DFT results

## CGeSe4 (Cc)
MACE-MPA-0 (machine-learned potential) results
incompressibility: 13 GPa